Calculated properties

Crystal, System, Functional, Remark, Result
gas-phase formation of TaClF4 and SiF(CH3)3 from TaF5 and SiCl(CH3)3 via ligand exchange, -, ωB97X-D3(BJ), -, ΔS_rxn at 298 K and 1 bar 9.0 J/(mol K); ΔZPE of reaction -0.1 kJ mol⁻¹
gas-phase formation of NbHBr4 and SiBr(CH3)3 from NbBr5 and SiH(CH3)3 via ligand exchange, -, ωB97X-D3(BJ), -, ΔS_rxn at 298 K and 1 bar 11.8 J/(mol K); ΔZPE of reaction 0.8 kJ mol⁻¹
the gas-phase reaction Al(CH3CH(CH3)O)(CH3)2 + Si(NH2)(OSiH3)3 → Al(NHSi(OSiH3)3)(CH3)2 + CH3CH(CH3)OH, second reactant: a molecular model of an amino group on oxide; surface modeled: silicon oxynitride, ωB97X-D3(BJ), "the pair has a much lower bound form, so the molecule may stay on the site instead; the new group bends back onto the metal, which a surface may not allow", ΔS_rxn at 298 K and 1 bar -42.3 J/(mol K); ΔZPE of reaction 2.2 kJ mol⁻¹
gas-phase protolysis Rh(C2H4)2Cp + CH3C(O)OH → Rh(CH3C(O)O)(C2H4)2 + CpH, -, ωB97X-D3(BJ), -, ΔS_rxn at 298 K and 1 bar 3.7 J/(mol K); ΔZPE of reaction -5.6 kJ mol⁻¹
the gas-phase protolysis Pt(MeCp)(CH3)3 + HN(CH3)2 → Pt(N(CH3)2)(MeCp)(CH3)2 + CH4, -, ωB97X-D3(BJ), -, ΔS_rxn at 298 K and 1 bar -53.6 J/(mol K)
the gas-phase ligand exchange WBr5 + AlH(CH3)2 → WHBr4 + Al(CH3)2Br, -, ωB97X-D3(BJ), -, ΔS_rxn at 298 K and 1 bar 9.8 J/(mol K); ΔZPE of reaction 6.1 kJ mol⁻¹
gas-phase reaction ReF6 + HCOOH → Re(HCOO)F5 + HF, -, ωB97X-D3(BJ), -, ΔS_rxn at 298 K and 1 bar -39.6 J/(mol K); ΔZPE of reaction -0.6 kJ mol⁻¹
gas-phase formation of Hf(CH3)4 and Al(CH3)2I from Hf(CH3)3I and Al(CH3)3 via ligand exchange, -, ωB97X-D3(BJ), -, ΔS_rxn at 298 K and 1 bar 2.0 J/(mol K); ΔZPE of reaction -2.1 kJ mol⁻¹
gas-phase abstraction Ti(CH3CH(CH3)O)4 + CH3 → Ti(CH3CH(CH2)O)(CH3CH(CH3)O)3 + CH4, -, ωB97X-D3(BJ), -, ΔS_rxn at 298 K and 1 bar -0.4 J/(mol K); ΔZPE of reaction 0.8 kJ mol⁻¹
gas-phase H2S activation by Rh(CH2CHCH2)(CO)2 through oxidative addition to yield RhH(CH2CHCH2)(SH)(CO)2, -, ωB97X-D3(BJ), "a species has a lower, rearranged form; the path may end in a higher isomer of the product", ΔS_rxn at 298 K and 1 bar -154.2 J/(mol K); ΔZPE of reaction 10.4 kJ mol⁻¹
gas-phase reaction Rh(CH3O)2Cl + CH3OH → Rh(CH3O)3 + HCl, -, ωB97X-D3(BJ), -, ΔS_rxn at 298 K and 1 bar -33.5 J/(mol K); ΔZPE of reaction -11.2 kJ mol⁻¹
gas-phase reaction between TiBr4 and GeH2 yielding the insertion product Ti(GeH2Br)Br3, -, ωB97X-D3(BJ), the bond is only partly broken in the product, ΔS_rxn at 298 K and 1 bar -142.8 J/(mol K); ΔZPE of reaction 12.8 kJ mol⁻¹
the gas-phase abstraction RhH(PF3)4 + CH3 → Rh(PF3)4 + CH4, -, ωB97X-D3(BJ), -, ΔS_rxn at 298 K and 1 bar 9.9 J/(mol K); ΔZPE of reaction 17.1 kJ mol⁻¹
gas-phase reaction ScHBr2 + H2 → ScH2Br + HBr, -, ωB97X-D3(BJ), -, ΔS_rxn at 298 K and 1 bar 23.8 J/(mol K); ΔZPE of reaction -0.5 kJ mol⁻¹
gas-phase protolysis Ru(Me-amd)2(CO)2 + (CH3)2NNH2 → Ru(CH3N(CH3)NH)(Me-amd)(CO)2 + HMe-amd, "HMe-amd: N,N'-dimethylacetamidine, Me-amd: N,N'-dimethylacetamidinate", ωB97X-D3(BJ), -, ΔS_rxn at 298 K and 1 bar 1.0 J/(mol K); ΔZPE of reaction 3.5 kJ mol⁻¹
the gas-phase protolysis PtClI(CO)2 + HI → PtI2(CO)2 + HCl, -, ωB97X-D3(BJ), -, ΔS_rxn at 298 K and 1 bar -12.5 J/(mol K); ΔZPE of reaction 1.8 kJ mol⁻¹
gas-phase reaction Si(OCH3)4 + PH3 → CH3OSi(OCH3)(PH2)OCH3 + CH3OH, -, ωB97X-D3(BJ), -, ΔS_rxn at 298 K and 1 bar 28.1 J/(mol K); ΔZPE of reaction 5.9 kJ mol⁻¹
the gas-phase protolysis Sc(acac)3 + CH3OH → Sc(CH3O)(acac)2 + Hacac, "Hacac: acetylacetone (enol), acac: acetylacetonate", ωB97X-D3(BJ), -, ΔS_rxn at 298 K and 1 bar 35.7 J/(mol K); ΔZPE of reaction 0.8 kJ mol⁻¹
gas-phase abstraction Rh(MeCp)(chd) + O → Rh(cyclo[CH2CHCHCHCHCH])(MeCp) + OH, "chd: 1,3-cyclohexadiene", ωB97X-D3(BJ), -, ΔS_rxn at 298 K and 1 bar 37.2 J/(mol K); ΔZPE of reaction -13.5 kJ mol⁻¹
gas-phase reaction WCl5 + cyclo[OSiH2OSiH2OSiH2OSiH2] → W(OSiH2OSiH2OSiH2OSiH2Cl)Cl4, second reactant: a molecular model of a siloxane ring of four Si; surface modeled: silica, ωB97X-D3(BJ), "the new group bends back onto the metal, which a surface may not allow", ΔS_rxn at 298 K and 1 bar -197.2 J/(mol K); ΔZPE of reaction 6.5 kJ mol⁻¹
gas-phase reaction Hf(MeCp)2(CH3)2 + Si(O)(OSiH3)2 → Hf(OSi(OSiH3)2(cyclo[C(CH3)CHCHCHCH]))(MeCp)(CH3)2, "second reactant: a molecular model of a silanone, which is an Si=O; surface modeled: silica", ωB97X-D3(BJ), -, ΔS_rxn at 298 K and 1 bar -173.2 J/(mol K); ΔZPE of reaction -0.7 kJ mol⁻¹
gas-phase reaction InCl3 + CH3SH → In(CH3S)Cl2 + HCl, -, ωB97X-D3(BJ), -, ΔS_rxn at 298 K and 1 bar -7.1 J/(mol K); ΔZPE of reaction -3.7 kJ mol⁻¹
gas-phase formation of ZrBrCl3 and BBr2Cl from ZrCl4 and BBr3 via ligand exchange, -, ωB97X-D3(BJ), -, ΔS_rxn at 298 K and 1 bar 18.3 J/(mol K); ΔZPE of reaction 0.6 kJ mol⁻¹
gas-phase abstraction Ir(acac)(CO)2 + O → Ir(CH3C(O)CHC(CH2)O)(CO)2 + OH, acac: acetylacetonate, ωB97X-D3(BJ), -, ΔS_rxn at 298 K and 1 bar 24.8 J/(mol K); ΔZPE of reaction -12.6 kJ mol⁻¹
"vapor-phase protonolysis of Al(CH3CH(CH3)O)(CH3)2 with CH3OH, yielding Al(CH3O)(CH3)2 + CH3CH(CH3)OH", -, ωB97X-D3(BJ), -, ΔS_rxn at 298 K and 1 bar 4.4 J/(mol K); ΔZPE of reaction 0.9 kJ mol⁻¹
the gas-phase ligand exchange BBr3 + GeH4 → BHBr2 + GeH3Br, -, ωB97X-D3(BJ), -, ΔS_rxn at 298 K and 1 bar 25.0 J/(mol K); ΔZPE of reaction 6.1 kJ mol⁻¹
gas-phase oxidative addition Ir(acac)(cod) + N2H4 → Ir(acac)(NH2)2(cod), "acac: acetylacetonate, cod: 1,5-cyclooctadiene", ωB97X-D3(BJ), -, ΔS_rxn at 298 K and 1 bar -175.9 J/(mol K); ΔZPE of reaction 3.4 kJ mol⁻¹
gas-phase reaction MoCl5 + SiF(OSiH3)3 → MoCl4F + SiCl(OSiH3)3, second reactant: a molecular model of a fluoride; surface modeled: silica, ωB97X-D3(BJ), -, ΔS_rxn at 298 K and 1 bar 8.6 J/(mol K)
gas-phase oxidative addition Ir(hfac)(CO)2 + N2H4 → Ir(hfac)(NH2)2(CO)2, hfac: hexafluoroacetylacetonate, ωB97X-D3(BJ), -, ΔS_rxn at 298 K and 1 bar -160.0 J/(mol K); ΔZPE of reaction -2.7 kJ mol⁻¹
gas-phase reaction Pt(CH2CHCH2)2 + HBr → Pt(CH2CHCH2)Br + CH3CHCH2, -, ωB97X-D3(BJ), -, ΔS_rxn at 298 K and 1 bar 53.6 J/(mol K); ΔZPE of reaction 9.7 kJ mol⁻¹
gas-phase formation of Sc(C2H5)3 and Zn(C2H5)Br from Sc(C2H5)2Br and Zn(C2H5)2 via ligand exchange, -, ωB97X-D3(BJ), -, ΔS_rxn at 298 K and 1 bar -1.4 J/(mol K); ΔZPE of reaction -3.6 kJ mol⁻¹
gas-phase abstraction from AlF3 by GeH3 to form AlF2 and GeH3F, -, ωB97X-D3(BJ), -, ΔS_rxn at 298 K and 1 bar 10.1 J/(mol K); ΔZPE of reaction 5.0 kJ mol⁻¹